formula  space group  case  method  remark  isotropic ¹³C hyperfine coupling constant [MHz]  dipolar ¹³C hyperfine coupling constant T (A∥ = a_iso + 2T) [MHz]  N↑ − N↓ in the atom's Voronoi cell [electrons]
cubic C  Fd-3m, No. 227  substitutional molybdenum atom, charge -1, spin 1/2, about D2d symmetry, nucleus: C with 4 C at 1.54 to 1.56 Å, 2.96 Å from the atom with the most spin, mean of 4 alike  PBEsol on HSE06 geometries  -  2.44  0.73  0.005
4H-SiC  P63mc  Si on C's site next to interstitial C, 4H polytype, charge +1, spin 1/2, on the quasi-cubic site of C, about Cs symmetry, nucleus: C with 1 C at 1.43 Å and 3 Si at 1.80 to 1.91 Å, part of the defect and with the most spin  PBEsol on HSE06 geometries  this charge is never the stable one  41.2  45.5  0.460